Simulation summary

At the RPBE level, off-center substitutional F at the Ni site in orthorhombic nickel silicide (Ni2Si) (space group Pnma) (Ni site, Wyckoff 4c, nearest neighbor Si, d_NN = 2.32 Å) (remark: not checked against measurements) shows a formation energy relative to that of F's most stable site (extreme Ni-rich limit, where a native defect costs no energy) of 0.87 eV, a formation energy relative to that of F's most stable site (extreme Si-rich limit, where a native defect costs no energy) of 0.18 eV and a formation energy relative to that of F's most stable site (chemical potentials midway between their two extremes) of 0.18 eV.
At the RPBE level, off-center substitutional F at the Ni site in trigonal intermetallic Ni2Al3 (space group P-3m1) (remark: not checked against measurements) shows a formation energy relative to that of F's most stable site (extreme Ni-rich limit, where a native defect costs no energy) of 0.00 eV, a formation energy relative to that of F's most stable site (extreme Al-rich limit, where a native defect costs no energy) of 0.00 eV and a formation energy relative to that of F's most stable site (chemical potentials midway between their two extremes) of 0.00 eV.
At the r²SCAN level, off-center substitutional F at the Ru site in hexagonal Ru (space group P63/mmc) (remark: not checked against measurements) shows a formation energy relative to that of F's most stable site of 0.00 eV.
According to RPBE, off-center substitutional F at the Al site in monoclinic intermetallic CuAl (space group C2/m) (Al(4i) site with d_NN = 2.43 Å (to Cu), cell angle β = 125°) (remark: not checked against measurements) has a formation energy relative to that of F's most stable site (extreme Cu-rich limit, where a native defect costs no energy) of 0.65 eV, a formation energy relative to that of F's most stable site (extreme Al-rich limit, where a native defect costs no energy) of 1.44 eV and a formation energy relative to that of F's most stable site (chemical potentials midway between their two extremes) of 1.04 eV.